DFT results

- amorphous Y0.49Hf0.28Ta0.23O1.87: r2SCAN+rVV10 (remark: a learned potential made the glass; this method failed its lab check; its conductivities tend to be low) κAF(100 K) 0.415 W/(m K), κAF(150 K) 0.568 W/(m K), κAF(200 K) 0.679 W/(m K), κAF(250 K) 0.757 W/(m K), κAF(400 K) 0.879 W/(m K), κAF(500 K) 0.916 W/(m K)
- amorphous Zr0.44Hf0.37Ta0.19O2.095: r2SCAN+rVV10 (remark: a learned potential made the glass; this method failed its lab check; its conductivities tend to be low) κAF(100 K) 0.434 W/(m K), κAF(150 K) 0.609 W/(m K), κAF(200 K) 0.739 W/(m K), κAF(250 K) 0.833 W/(m K), κAF(400 K) 0.985 W/(m K), κAF(500 K) 1.03 W/(m K)
- amorphous Sn42Ga38Zn20 oxide: r2SCAN+rVV10 (remark: a learned potential made the glass; this method failed its lab check; its conductivities tend to be low) κAF(600 K) 0.953 W/(m K)
- amorphous silicon-carbon (30 at.% Si and 70 at.% C, density 2.154 g/cm³): r2SCAN+rVV10 (remark: a learned potential made the glass; this method failed its lab check; its conductivities tend to be low) κAF(600 K) 1.21 W/(m K)
- amorphous silicon magnesium oxynitride (Mg/(Si+Mg) = 0.35, N/(N+O) = 0.56): r2SCAN+rVV10 (remark: a learned potential made the glass; this method failed its lab check; its conductivities tend to be low) κAF(600 K) 1.52 W/(m K)
- amorphous hafnium lutetium silicon oxynitride (Lu/(Hf+Lu+Si) = 0.39, Si/(Hf+Lu+Si) = 0.11, N/(N+O) = 0.47): r2SCAN+rVV10 (remark: a learned potential made the glass; this method failed its lab check; its conductivities tend to be low) κAF(600 K) 0.806 W/(m K)
- amorphous Ti0.62Ba0.19Si0.12Bi0.07O1.775: r2SCAN+rVV10 (remark: a learned potential made the glass; this method failed its lab check; its conductivities tend to be low) κAF(600 K) 0.918 W/(m K)
- amorphous Ge46As11Se31S12: r2SCAN+rVV10 (remark: a learned potential made the glass; this method failed its lab check; its conductivities tend to be low) κAF(100 K) 0.181 W/(m K), κAF(150 K) 0.197 W/(m K), κAF(200 K) 0.203 W/(m K), κAF(250 K) 0.206 W/(m K), κAF(400 K) 0.210 W/(m K), κAF(500 K) 0.211 W/(m K)
- amorphous Hf0.69Sc0.16Ti0.15O1.92: r2SCAN+rVV10 (remark: a learned potential made the glass; this method failed its lab check; its conductivities tend to be low) κAF(100 K) 0.405 W/(m K), κAF(150 K) 0.575 W/(m K), κAF(200 K) 0.707 W/(m K), κAF(250 K) 0.803 W/(m K), κAF(400 K) 0.959 W/(m K), κAF(500 K) 1.01 W/(m K)
- amorphous Hf0.56Nb0.44O2.22: r2SCAN+rVV10 (remark: a learned potential made the glass; this method failed its lab check; its conductivities tend to be low) κAF(600 K) 0.906 W/(m K)
- amorphous Ge0.4Zr0.4Hf0.2O2: r2SCAN+rVV10 (remark: a learned potential made the glass; this method failed its lab check; its conductivities tend to be low) κAF(100 K) 0.415 W/(m K), κAF(150 K) 0.571 W/(m K), κAF(200 K) 0.680 W/(m K), κAF(250 K) 0.759 W/(m K), κAF(400 K) 0.888 W/(m K), κAF(500 K) 0.929 W/(m K)
- amorphous Bi0.61Al0.32Ta0.07O1.57: r2SCAN+rVV10 (remark: a learned potential made the glass; this method failed its lab check; its conductivities tend to be low) κAF(600 K) 0.636 W/(m K)